First-principles data

| crystal | symmetry | case | functional | result |
|---|---|---|---|---|
| InAu2La | Pmmn | - | r2SCAN | incompressibility 76 GPa |
| NaGaI2 | P4/mmm | - | r2SCAN+SOC | magnitude of the valence-band spin splitting 0.00 meV; valence-band linear Rashba/Dresselhaus spin-splitting coefficient 0.00 eV Å; CB spin splitting 0.00 meV; k-linear conduction-band spin-splitting coefficient 0.00 eV Å |
| Pd9ZrCa2 | P4/mmm | - | r2SCAN | Bader volume averaged over Ca sites 11.4 Å³; Bader volume averaged over Zr sites 12.4 Å³; Bader volume averaged over Pd sites 18.4 Å³ |
| Zr5Pb3Se | P63/mcm | - | r2SCAN | ρλ figure of merit along the worst transport axis 47.0 ×10⁻¹⁶ Ω m² |
| FeYRbBr6 | C2 | - | r2SCAN+U+rVV10 shifted to the HSE06 gap | 589 nm refractive index for polarization 15° off the c-axis 1.80; refractive index for 589 nm light polarised parallel to the b-axis 1.83; n(589 nm) at 16° from the a axis 1.83 |
| NiIrZn | C2/m | 193Ir Mössbauer spectrum | r2SCAN | isomeric shift of iridium referred to Ir metal 0.36 mm/s |
| Au2MgHF11 | P21/c | - | r2SCAN+SOC | r2SCAN Eg w/ SOC 2.36 eV |
| CrAg6F12 | R-3 | - | r2SCAN | 15 component of the elastic stiffness tensor in Voigt notation -1.3 GPa |